Simulation summary

| compound | symmetry | functional | result |
|---|---|---|---|
| Ca2CuAuN | P4/mmm | r2SCAN | formation energy -0.67 eV per atom |
| Ti2Rh5Au | Pbam, #55 | r2SCAN | absorption of a small sphere in water (400 to 700 nm) 6.5 μm²/μm³; absorption of a small sphere in water (700 to 1350 nm) 2.8 μm²/μm³ |